Simulation summary

1. L12 triiron aluminide: rSCAN density of states within about 0.4 eV of the Fermi energy 0.450 states/eV per atom, spin polarisation of the electronic states near the Fermi level -46.81 %, largest atomic spin magnetic moment 2.518 Bohr magnetons; vs experiment: Fe3Al (bcc, CsCl superlattice): ordered moment 2.14 μB (for Fe, Fe II site)
2. orthorhombic Ta2Co3 [Fdd2]: mBEEF (remark: doubtful: it includes the strain energy of another functional's geometry) formation energy from the elements -0.13 eV atom⁻¹
3. CuZnBi, sheet: r2SCAN meta-GGA a-axis length 3.227 Å, cell length b 3.898 Å, thickness between the outermost atoms 6.404 Å
4. orthorhombic Ti4N [Cmmm], neutral titanium monovacancy (14-fold site), 30-atom supercell: AM05 density of states within about 0.4 eV of the Fermi energy 1.010 states/eV per atom
5. ScZr3O [Pm-3m], Bi substituting for Sc, 1 in 8: PET-MAD-S 1.6 (machine-learned potential) energy of substitution -0.70 eV
6. (110)-oriented cubic MoAl surface [Fd-3m], 4.4-Å-thick slab: SevenNet-l3i5 (machine-learned potential) surface energy σ 1.77 J/m²
7. (11-20)-oriented rhombohedral LaYAsSb surface [R3m], 10.8-Å-thick slab: r2SCAN meta-GGA surface energy σ 1.17 J/m²
8. ScHfAu4, (010) slab, approximately 9 Å in thickness, {100}-oriented in the parent tetragonal frame, mercury in place of the outermost gold: r2SCAN meta-GGA vacuum work function 4.09 eV
9. monoclinic ScBi4SbTe9 [Cm]: r²SCAN+D3(BJ) a-axis length 21.04 Å, cell length b 4.317 Å, cell length c 14.49 Å, density 7.025 g/cm³, average nearest-neighbor distance 3.002 Å, lattice angle β of the conventional cell 129.4 °
10. orthorhombic V2Mo2Ge3Si5 [Amm2], hafnium replacing vanadium (next to 3 Ge and 7 Si), on 1 of 6 sublattice sites: MS-B86bl density of states within about 0.4 eV of the Fermi energy 0.334 states/eV per atom
11. tetragonal Ca2Cu4ZnGe3 [P-4m2]: HSE06 hybrid DFT density of states within about 0.4 eV of the Fermi energy 0.329 states/eV per atom
12. La2IrAu3Al4 [P-4m2], neutral Ir-on-La antisite, 30-atom cell: r2SCAN meta-GGA mean outward NN displacement Δr around the defect -0.017 Å, maximum displacement of a host atom from its unrelaxed position 0.208 Å
13. wurtz-stannite MgCu2SiSe4, iron replacing magnesium, on 1 of 8 sublattice sites: r2SCAN meta-GGA calculated maximum gap around the Fermi energy 0.811 eV, calculated energy of the lowest unoccupied state relative to the highest occupied state 0.811 eV
14. Sb2SeS2, atomically thin sheet: DFT (PBEsol) average electron effective mass 0.19 m₀
15. (10-10)-oriented trigonal Ni2AgIn2 surface [P-3m1], 11.2-Å-thick slab: HISS (remark: doubtful: it includes the strain energy of another functional's geometry) surface energy σ 1.33 J/m²
16. (11-20)-oriented trigonal TiNb2Ru3 surface [P-3m1], 8.8-Å-thick slab: r²SCAN+D3(BJ) surface energy σ 2.55 J/m²
17. Ti4CO5 [C2/m], (100) surface, 12.2 Å film: OFR2 vacuum work function 3.18 eV
18. tetragonal Ti3Ag2 [I4/mmm], zinc replacing silver, on 1 of 18 sublattice sites: r2SCAN meta-GGA a-axis length 3.207 Å, cell length c 16.43 Å, ⟨dNN⟩ (dopant site, 14-fold coordination) 2.962 Å, change in average atomic volume -0.304 %
19. monoclinic Y2AuP2O [C2/m]: r2SCAN meta-GGA a-axis length 14.86 Å, cell length b 4.116 Å, cell length c 9.521 Å, density 6.704 g/cm³, average nearest-neighbor distance 2.295 Å, lattice angle β of the conventional cell 129.6 °
20. Ba2PbBr3I3 [P-62m]: DFT-LDA reciprocal of the direction-averaged inverse hole effective mass 0.721 m₀
21. (001)-oriented orthorhombic Ta8Pt surface [Fmmm], 20.5-Å-thick slab: HSE06 hybrid DFT vacuum work function 4.84 eV
22. orthorhombic Ba2HfOS3 [Immm], phosphorus replacing sulfur (next to 1 Hf), on 1 of 15 sublattice sites: PET-OMat-S (machine-learned potential) energy of substitution 2.88 eV
23. triclinic LaPt5Sb [P-1], neutral antimony-on-platinum antisite (site 1 of 5), 42-atom supercell: r2SCAN meta-GGA density of states within about 0.4 eV of the Fermi energy 0.403 states/eV per atom
24. (10-10)-oriented hexagonal MgYZn surface [P-62m], 12.9-Å-thick slab: DFT (PBEsol) vacuum work function 3.18 eV
25. hexagonal Zr2Co12P7 [P-6], tellurium replacing phosphorus (site 1 of 3), on 1 of 14 sublattice sites: BEEF-vdW density of states within about 0.4 eV of the Fermi energy 0.722 states/eV per atom, net magnetic moment of the simulation cell (spin only) 6.594 Bohr magnetons, largest atomic spin magnetic moment 0.465 Bohr magnetons
26. rhombohedral MgBi2Te4 [R-3m], neutral bismuth monovacancy, 28-atom supercell: HSE06+D3(BJ) (remark: doubtful: the moment doesn't fit the electron count, so bands are partly filled on this k-mesh) calculated maximum gap around the Fermi energy 1.028 eV, calculated energy of the lowest unoccupied state relative to the highest occupied state 0.000 eV, net magnetic moment of the simulation cell (spin only) 2.5 Bohr magnetons, largest atomic spin magnetic moment 0.472 Bohr magnetons
27. triclinic InGa7As2Sb6 [P1], neutral gallium monovacancy (site 6 of 7), relative to the pure elements, supercell of 32 atoms: DFT-LDA (remark: doubtful: it includes the strain energy of another functional's geometry) E_form 2.59 eV
28. Pb2CdSeTe2 [C2/m], (100) surface, 13.0 Å film: DFT (PBEsol) electron affinity 3.91 eV
29. (110)-oriented tetragonal Pd2Cu surface [I4/mmm], 9.6-Å-thick slab: r2SCAN meta-GGA average nearest-neighbor distance 2.584 Å, z_max − z_min of the slab's atomic positions 7.711 Å, closest atom–atom distance 2.556 Å
30. tetragonal TiCuAl4 [I4/mmm]: r2SCAN meta-GGA density of states within about 0.4 eV of the Fermi energy 0.737 states/eV per atom
31. (010)-oriented orthorhombic Zr2ZnSi surface [Amm2], 9.5-Å-thick slab: vdW-DF3-opt2 (remark: doubtful: it includes the strain energy of another functional's geometry) surface energy σ 2.31 J/m²
32. orthorhombic BeCd2O3 [Cmc2_1]: r2SCAN meta-GGA reciprocal of the direction-averaged inverse hole effective mass 1.372 m₀